Computed values

Q: What does PBE0-D3(BJ) give for the gas-phase reaction GeCl2(NH2)2 → GeCl2(NH2) + NH2?
A: The Ge-N distance to the leaving ligand in the reactant is 1.800 Å, the total Wiberg-Mayer bond order to the leaving ligand is 0.92, the relaxed force constant of the bond that breaks is 358 N/m, the Bader charge on the leaving ligand in the reactant is -0.48 e and the electronic dissociation energy to unrelaxed fragments is 377 kJ/mol.

Q: What does PBE0-D3(BJ) give for the gas-phase reaction GeH3(NHMe) → GeH3 + NHMe?
A: The Ge-N distance to the leaving ligand in the reactant is 1.834 Å, the total Wiberg-Mayer bond order to the leaving ligand is 0.91, the relaxed force constant of the bond that breaks is 323 N/m, the Bader charge on the leaving ligand in the reactant is -0.53 e and the electronic dissociation energy to unrelaxed fragments is 328 kJ/mol.